DFT results

LDA on rescaled PBEsol geometries predicts that titanium nitride(335) surface (Fm-3m, No. 225) (unreconstructed, vicinal to (111) with Ti termination, second-lowest PBEsol edge termination at midpoint chemical potentials, Ti the least coordinated atom (3 neighbours), edge N-rich by 0.33 atoms per period relative to crystal and terraces) (remark: not checked against measurements) has a surface formation energy (chemical potentials midway between the pure elements' limits) of 3.9 J/m².